Computed values

DFT (r2SCAN) run on Li3Ga(BO3)2 (P-1), at a temperature of 300 K finished: frequency below which heat is carried (50%) = 66 cm-1, frequency below which heat is carried (90%) = 153 cm-1
r2SCAN+U run on CeOCl (P4/nmm), at a temperature of 600 K finished: frequency below which heat is carried (50%) = 79 cm-1, frequency below which heat is carried (90%) = 363 cm-1
r2SCAN+rVV10 run on ordered PtSe1.5S0.5 (P-3m1), at a temperature of 600 K finished: frequency below which heat is carried (50%) = 58 cm-1, frequency below which heat is carried (90%) = 115 cm-1
r2SCAN+U run on β-BaV2(P2O7)2, at a temperature of 600 K finished: frequency below which heat is carried (50%) = 77 cm-1, frequency below which heat is carried (90%) = 349 cm-1
DFT (r2SCAN) run on Zn3GaCr8S16 (R3m), at 300 K finished: frequency below which heat is carried (50%) = 68 cm-1, frequency below which heat is carried (90%) = 138 cm-1
r2SCAN+U run on CaMnTeO6 (P312), at a temperature of 600 K finished: frequency below which heat is carried (50%) = 94 cm-1, frequency below which heat is carried (90%) = 217 cm-1
r2SCAN+rVV10 run on CuSe2O5 (C2/c), at a temperature of 300 K finished: frequency below which heat is carried (50%) = 46 cm-1, frequency below which heat is carried (90%) = 277 cm-1
r2SCAN+U run on MgFeIrO6 (P-31c), at a temperature of 300 K finished: frequency below which heat is carried (50%) = 65 cm-1, frequency below which heat is carried (90%) = 181 cm-1
DFT (r2SCAN) run on AgAlGeS4 (I-4), at 600 K finished: frequency below which heat is carried (50%) = 28 cm-1, frequency below which heat is carried (90%) = 103 cm-1
DFT (r2SCAN) run on langasite-type Ba3Zn3(TeO6)(PO4)2, at a temperature of 300 K finished: frequency below which heat is carried (50%) = 40 cm-1, frequency below which heat is carried (90%) = 183 cm-1
r2SCAN+rVV10 run on Hg3AsS4Cl (P6_3mc), at a temperature of 300 K finished: frequency below which heat is carried (50%) = 26 cm-1, frequency below which heat is carried (90%) = 75 cm-1
r2SCAN+U run on Sr6Co5O15 (C2), at a temperature of 300 K finished: frequency below which heat is carried (50%) = 76 cm-1, frequency below which heat is carried (90%) = 352 cm-1
r2SCAN+rVV10 run on Ag2MgSiTe4 (I-42m), at a temperature of 300 K finished: frequency below which heat is carried (50%) = 27 cm-1, frequency below which heat is carried (90%) = 89 cm-1
DFT (r2SCAN) run on BiAlTeO6 (P312), at a temperature of 300 K finished: frequency below which heat is carried (50%) = 70 cm-1, frequency below which heat is carried (90%) = 311 cm-1
DFT (r2SCAN) run on ordered BeTe0.5Se0.5 (I-42d), at a temperature of 600 K finished: frequency below which heat is carried (50%) = 69 cm-1, frequency below which heat is carried (90%) = 145 cm-1
DFT (r2SCAN) run on V9S8 (P1), at a temperature of 300 K finished: frequency below which heat is carried (50%) = 62 cm-1, frequency below which heat is carried (90%) = 123 cm-1
DFT (r2SCAN) run on SrAl2(P2O7)2 (P-1), at 300 K finished: frequency below which heat is carried (50%) = 111 cm-1, frequency below which heat is carried (90%) = 399 cm-1
DFT (r2SCAN) run on YAlTiO5 (Pbam), at a temperature of 300 K finished: frequency below which heat is carried (50%) = 84 cm-1, frequency below which heat is carried (90%) = 292 cm-1
DFT (r2SCAN) run on Be4TeO7 (F-43m), at a temperature of 600 K finished: frequency below which heat is carried (50%) = 133 cm-1, frequency below which heat is carried (90%) = 449 cm-1
r2SCAN+rVV10 run on claudetite I (As2O3), at a temperature of 300 K finished: frequency below which heat is carried (50%) = 44 cm-1, frequency below which heat is carried (90%) = 304 cm-1
r2SCAN+rVV10 run on InGa2Sb3 (Cc), at 300 K finished: frequency below which heat is carried (50%) = 29 cm-1, frequency below which heat is carried (90%) = 79 cm-1
DFT (r2SCAN) run on AuInS2 (R-3m), at a temperature of 300 K finished: frequency below which heat is carried (50%) = 36 cm-1, frequency below which heat is carried (90%) = 105 cm-1
r2SCAN+rVV10 run on AgAl5Te8 (P-42m), at a temperature of 300 K finished: frequency below which heat is carried (50%) = 32 cm-1, frequency below which heat is carried (90%) = 78 cm-1
DFT (r2SCAN) run on beta-BaP2O6, at a temperature of 300 K finished: frequency below which heat is carried (50%) = 74 cm-1, frequency below which heat is carried (90%) = 570 cm-1